Calculated properties

Compound	Symmetry	System	Theory	Remark	Substitution energy [eV]
Mo3TiSe8	Pmm2	P substitutional on Se (site 3 of 4), 1 of 16 replaced	r2SCAN+rVV10	-	1.35
BiSb5S2Te7	P1	Ge substituting for Sb (site 2 of 5), 1 in 10	rVV10	-	0.26
Lu2BaO4	I4_1/amd	S substitutional on O, 1 of 16 replaced	r2SCAN+D3(BJ)	doubtful: it includes the strain energy of another functional's geometry	2.31
Al9Co2Sr	P6/mmm	Zn substitutional on Co, 1 of 4 replaced	PET-OMat-S (machine-learned potential)	-	2.51
Cd6S5Se	R3	Ga substituting for Cd (site 1 of 4), 1 in 12	OFR2	doubtful: it includes the strain energy of another functional's geometry	0.99
half-Heusler PdZrGe	-	Sc substitutional on Zr, 1 of 8 replaced	MACE-MPA-0+D3(BJ) (machine-learned potential)	-	-0.19
Li3NbO4	I-43m	Ge substituting for Nb, 1 in 4	PBEsol	-	6.07
Ta3B2	P4/mbm	Se substituting for B, 1 in 12	r2SCAN+SOC	doubtful: it includes the strain energy of another functional's geometry	2.29
TaAt4	C2/m	Te substitutional on At (site 3 of 3), 1 of 24 replaced	rev-vdW-DF2	doubtful: it includes the strain energy of another functional's geometry	0.87
AlRuZr4C2	P-6m2	Ge substitutional on C, 1 of 8 replaced	HSE06	-	3.05
Cd3SSe2	P31m	P substitutional on Se (site 2 of 2), 1 of 12 replaced	MS-B86bl	doubtful: it includes the strain energy of another functional's geometry	2.27
PtKRbTe2	Imm2	Na substitutional on Rb, 1 of 8 replaced	HSE06	-	0.46